Calculations on AcGaF6 in No. 166 with DFT-r2SCAN yield a distance to the next valence band of 0.43 eV.
With DFT-r2SCAN, we obtain for YMgPt4Ga2 in No. 166 an electrons per atom (filled shells, Ga 4p) of 2.4 and a band centre from the Fermi level (filled shells, Ga 4p) of -3.95 eV.
With DFT-r2SCAN, we obtain for TaAlGe in No. 43 a nearest neighbours (Al–Ge) of 2.65 Å and a nearest neighbours (Ta–Ge) of 2.66 Å.
With DFT-r2SCAN, we obtain for Mg2In in No. 59 (remark: metallic, and in good metals electrons carry most of the heat) an electronic thermal conductivity by Wiedemann Franz at 300 K (PBEsol) of 80 W/(m K), a bulk over shear modulus of 2.33, a longitudinal sound speed of 4.25 km/s, a transverse sound speed of 2.22 km/s, a mean sound speed of 2.49 km/s, a Debye temperature of 261 K and a minimum lattice thermal conductivity of 0.60 W/(m K).
Calculations on Ni14RhGe in Amm2 with DFT-r2SCAN yield a plasma frequency of 3.97 eV, a rms Fermi velocity of 2.48 ×10⁵ m/s, a resistivity times mean free path of 10.1 ×10⁻¹⁶ Ω m², a lowest plasma frequency of 3.76 eV, a highest plasma frequency of 4.27 eV and a resistivity times mean free path along best axis of 9.09 ×10⁻¹⁶ Ω m².
Calculations on U2Mn2C3 in C2/m with DFT-r2SCAN yield an absorption of a small sphere in water (400 to 700 nm) of 13 μm²/μm³ and an absorption of a small sphere in water (700 to 1350 nm) of 3.7 μm²/μm³.
Calculations on Ca2Pd6As in No. 12 with DFT-r2SCAN yield an electrons per atom (filled shells, Pd 4d) of 9.4, a band centre from the Fermi level (filled shells, Pd 4d) of -2.90 eV, an electrons per atom (filled shells, As 4s) of 1.6, a band centre from the Fermi level (filled shells, As 4s) of -12.22 eV, an electrons per atom (filled shells, As 4p) of 3.6 and a band centre from the Fermi level (filled shells, As 4p) of -4.81 eV.
Calculations on angelellite (Fe4O3(AsO4)2) with r2SCAN+U shifted to the HSE06 gap yield a refractive index at long wavelengths of 2.07, an electronic permittivity of 4.26, a refractive index at 589 nm of 2.15, a birefringence at long wavelengths of 0.115, a birefringence at 589 nm of 0.135 and a Abbe number of 17. As measured, it has a refractive index of 2.2 (angelellite, at 589 nm).